Q: What does GGA-PBEsol give for RuBe4Al (F-43m)?
A: The modulus of rigidity is 128 GPa and the modulus of elasticity is 309 GPa.

Task: estimate the r²SCAN result for orthorhombic Pd3Pt2In3 (Cmmm, orthorhombic).
Answer: net magnetic moment μ 0.00 μB per atom